Simulation summary

Task: estimate the r²SCAN+rVV10 result for one V adatom on unsupported monolayer 1H-MoS2 with both S sites of one vertical column occupied by O (remark: not checked against measurements; a trap on the path costs more to leave; assumes that the spin changes freely).
Answer: E_b for penetration through the sheet, from the landing site 2.83 eV

Q: What does r²SCAN+rVV10 give for Hf adatom on free-standing 1H-WS2 monolayer with a WS_6 vacancy, one W removed with all six nearest S (remark: not checked against measurements; the empty opening is metastable; leaving the opening costs more)?
A: The E_b for penetration through the sheet, from the landing site is 0.26 eV.

Task: estimate the HSE06+rVV10 on r²SCAN+rVV10 geometries result for isolated Mg atom on suspended pristine bilayer SiO2 (hexagonal) (remark: not checked against measurements).
Answer: E_b for penetration through the sheet, from the landing site 1.33 eV

Q: What does r²SCAN+rVV10 give for one In atom on free-standing monolayer 1T-ZrS2 with two S vacancies, one in each face and as close as they can be (remark: not checked against measurements; the empty opening is metastable; assumes that the spin changes freely)?
A: The E_b for penetration through the sheet, from the landing site is 1.40 eV.

Q: What does RPBE on r²SCAN+rVV10 geometries give for Ir adatom on a free-standing 1T-HfS2 monolayer containing a single top-layer S vacancy (remark: not checked against measurements)?
A: The activation energy for passing through the sheet from above, starting from the landing site is 1.90 eV and the through-layer migration barrier for an atom landing on the lower face, relative to its landing site is 1.84 eV.

Task: estimate the rev-vdW-DF2 on r²SCAN+rVV10 geometries result for one Sb atom on free-standing monolayer graphene with a single-hexagon pore of six missing atoms (remark: not checked against measurements; the saddle is unconfirmed; leaving the opening costs more).
Answer: E_b for penetration through the sheet, from the landing site 0.16 eV

Q: What does RPBE on r²SCAN+rVV10 geometries give for lone Sc atom on a substrate-free pristine 1T-TiS2 single layer (remark: not checked against measurements)?
A: The E_b for penetration through the sheet, from the landing site is 2.53 eV.

Q: What does rev-vdW-DF2 on r²SCAN+rVV10 geometries give for one Ru atom on free-standing pristine monolayer 1H-WSe2, at 2% biaxial tension (remark: not checked against measurements; a trap on the path costs more to leave)?
A: The E_b for penetration through the sheet, from the landing site is 0.52 eV.

Q: What does rev-vdW-DF2 give for one Nb atom on a free-standing 1H-TaS2 monolayer with a top-bottom S vacancy pair at the closest possible separation (remark: not checked against measurements)?
A: The E_b for penetration through the sheet, from the landing site is 2.57 eV.

Q: What does RPBE on r²SCAN+rVV10 geometries give for isolated V atom on suspended pristine graphene (remark: not checked against measurements; assumes that the spin changes freely)?
A: The E_b for penetration through the sheet, from the landing site is 6.07 eV.

Task: estimate the RPBE on r²SCAN+rVV10 geometries result for one Cu atom on free-standing pristine monolayer 1H-MoTe2 (remark: not checked against measurements; a trap on the path costs more to leave).
Answer: E_b for penetration through the sheet, from the landing site 0.70 eV

Task: estimate the rev-vdW-DF2 on r²SCAN+rVV10 geometries result for one Sn atom on unsupported monolayer h-BN with a hole formed by removing one N and its three neighbours, its 6 rim atoms each bonded to one H (remark: not checked against measurements; assumes that the spin changes freely).
Answer: E_b for penetration through the sheet, from the landing site 1.69 eV

Q: What does r²SCAN+rVV10 give for isolated Sb atom on a suspended pristine GaSe monolayer (remark: not checked against measurements; assumes that the spin changes freely)?
A: The E_b for penetration through the sheet, from the landing site is 1.18 eV.

Q: What does HSE06+rVV10 on r²SCAN+rVV10 geometries give for lone cobalt atom on a free-standing one-layer 1T-HfS2 membrane with two S vacancies, one in each face and as near each other as possible (remark: not checked against measurements)?
A: The E_b for penetration through the sheet, from the landing site is 1.52 eV.

Q: What does rev-vdW-DF2 on r²SCAN+rVV10 geometries give for one Cs adatom on free-standing monolayer 1H-MoS2 with a 21.8° pentagon/heptagon tilt grain boundary (Mo-Mo bonded) (remark: not checked against measurements)?
A: The E_b for penetration through the sheet, from the landing site is 8.15 eV.

Task: estimate the rev-vdW-DF2 on r²SCAN+rVV10 geometries result for one Nb atom on free-standing monolayer h-BN with a divacancy (remark: not checked against measurements; leaving the opening costs more).
Answer: E_b for penetration through the sheet, from the landing site 1.08 eV

Task: estimate the r²SCAN+rVV10 result for single Au atom on free-standing monolayer 1H-MoSe2 with a V_MoSe3 vacancy complex (one Mo and three neighbouring Se, cut from the upper face) (remark: not checked against measurements; a trap on the path costs more to leave; from below, a trap on the path costs more to leave; leaving the opening costs more).
Answer: activation energy for passing through the sheet from above, starting from the landing site 0.16 eV and through-layer migration barrier for an atom landing on the lower face, relative to its landing site 0.04 eV

Task: estimate the RPBE on r²SCAN+rVV10 geometries result for one Ga atom on free-standing graphene with a six-atom hole (one ring) whose 6 rim atoms are replaced by N (remark: not checked against measurements; leaving the opening costs more).
Answer: E_b for penetration through the sheet, from the landing site 0.09 eV

Task: estimate the r²SCAN+rVV10 result for a single P atom on freestanding pristine 1L h-BN (remark: r2SCAN+rVV10 missed the one such barrier measured; bonds of the sheet break open; the guest pulls one of the sheet's atoms from its place; the atom probably desorbs more easily than it passes; assumes that the spin changes freely).
Answer: ΔE‡ for passage through the sheet (from the landing site) 5.90 eV

Task: estimate the r²SCAN+rVV10 result for single Y atom on S-deficient freestanding monolayer 1H-WS2, one S atom removed from the top surface (remark: not checked against measurements).
Answer: activation energy for passing through the sheet from above, starting from the landing site 8.06 eV and through-layer migration barrier for an atom landing on the lower face, relative to its landing site 5.19 eV

Task: estimate the HSE06+rVV10 on r²SCAN+rVV10 geometries result for one Fe atom on free-standing monolayer h-BN with a single B vacancy (remark: not checked against measurements; leaving the opening costs more).
Answer: E_b for penetration through the sheet, from the landing site 0.96 eV

Task: estimate the r²SCAN+rVV10 result for one Pd atom on freestanding graphene containing a 55-77 Stone-Wales defect (remark: not checked against measurements; the highest hop lies on one face, not in the crossing; assumes that the spin changes freely).
Answer: E_b for penetration through the sheet, from the landing site 4.55 eV

Task: estimate the rev-vdW-DF2 result for single Y atom on freestanding pristine monolayer TaS2 in the 1H phase (remark: not checked against measurements).
Answer: E_b for penetration through the sheet, from the landing site 3.97 eV

Q: What does RPBE on rev-vdW-DF2 geometries give for one Hf atom on free-standing monolayer 1H-TaS2 with one S vacancy in the upper face (remark: not checked against measurements)?
A: The activation energy for passing through the sheet from above, starting from the landing site is 2.13 eV and the through-layer migration barrier for an atom landing on the lower face, relative to its landing site is 1.87 eV.